Calculated properties

Calculations on a LiAl₃(1 0 0) slab in I4/mmm (8.1 Å thick) with PW91 yield a work function of 4.0 eV.